Computed values

Formula  Symmetry  Case  Method  Remark  Result
ScTiN2  Pmmn  -  LDA  -  density of states within about 0.4 eV of the Fermi level 0.301 states/eV per atom
monoclinic In3GaAl4P6As2  Cm, monoclinic  -  PET-OMAD-S (machine-learned potential)  -  shear modulus (Hill average) 34.35 GPa; Young's modulus (Hill average) 88.80 GPa; highest zone-centre vibration of the computed cell 413.6 cm⁻¹; energy of mixing from Ga2Al2P3As and In2Al2P3As in the Amm2 structure 7.109 meV/atom; Poisson's ratio (Hill average) 0.292; Vickers hardness (empirical estimate) 5.187 GPa
β-Si3N4  -  C substitutional on N (C_N) (site 2 of 2), substitution level 1/16  LDA  doubtful: the moment doesn't fit the electron count, so bands are partly filled on this k-mesh  net spin moment of the cell 0.501 μB; largest spin moment on one atom 0.327 μB
orthorhombic PdNiSi2(100) surface  Pmn21, orthorhombic  slab thickness = 8.5 Å  MACE-MPA-0 (machine-learned potential)  -  surface energy 1.54 J/m2